Simulation summary

spinel manganese dioxide / Boltzmann equation in r2SCAN+U (remark: without scattering by spins) / ratio of maximum to minimum directional lattice thermal conductivity at 300 K from the Boltzmann transport equation with r2SCAN+U: 1.00 / minimum over directions of the lattice thermal conductivity κl at 300 K from Boltzmann transport using r2SCAN with a Hubbard U correction: 49.58 W/(m·K) / r2SCAN+U direction-averaged lattice thermal conductivity κL at 300 K: 49.58 W/(m·K) [experimental value: MnO2 (α, I4/m): thermal conductivity 0.65 W/(m K) (300 K, n-type, hydrothermally synthesized sample)]
ScB3O6 (Ibam), temperature: 300 / r²SCAN / r2SCAN BTE lattice thermal conductivity along c at 300 K: 9.75 W/(m·K)